Simulation summary

| crystal | symmetry | method | remark | configurational energy relative to the ordered P3m1 structure containing 6% unlike pairs [meV/atom] |
|---|---|---|---|---|
| Mo₂Se₃Te | P3̄m1 | HSE | doubtful: it includes the strain energy of another functional's geometry | 1.209 |